Simulation summary

When yttrium molybdate(001) surface (Pba2) is calculated with r²SCAN+U, the adsorption energy of H on an anion is 0.13 eV.